Simulation summary

Compound	Space group	Theory	Remark	B/G ratio	Compressional wave velocity [km/s]	Transverse elastic wave velocity v_t [km/s]	v_m [km/s]	Θ_D [K]	Lower limit of lattice thermal conductivity [W m⁻¹ K⁻¹]
TaNb2Te6	C2/m	r2SCAN+rVV10	metallic, and in good metals electrons carry most of the heat	1.60	3.11	1.82	2.02	201	0.42
CdCoF6	R-3	r2SCAN+U	-	1.65	3.58	2.07	2.30	295	0.80
ZnIn2Te2Se2	C2	r2SCAN+rVV10	-	1.90	3.25	1.81	2.01	192	0.39
ScRu2B3	Cmcm	DFT-r2SCAN	metallic, and in good metals electrons carry most of the heat	1.65	7.97	4.61	5.12	695	2.0
half-Heusler ThRhSb	-	r2SCAN+rVV10	-	2.57	4.30	2.18	2.44	249	0.57
Ag5Au2Ga2	C2/m	DFT-r2SCAN	metallic, and in good metals electrons carry most of the heat	5.23	3.35	1.31	1.48	169	0.49
Ca2CuAl	Amm2	DFT-r2SCAN	metallic, and in good metals electrons carry most of the heat	2.68	4.51	2.25	2.52	252	0.57
BaAgNbS4	P21/m	r2SCAN+rVV10	-	2.33	3.36	1.76	1.96	199	0.44
Co3Pt	I4/mmm	DFT-r2SCAN	metallic, and in good metals electrons carry most of the heat	2.47	5.03	2.58	2.89	375	1.1
Mn3Cr3Sn2O16	Cm	r2SCAN+U	-	2.12	6.77	3.64	4.07	542	1.6
FeTi2O5	Cmcm	r2SCAN+U	-	2.80	8.12	3.99	4.48	589	1.7
Ba3In2(PO4)4	P21/c	DFT-r2SCAN	-	1.65	4.66	2.70	2.99	368	0.95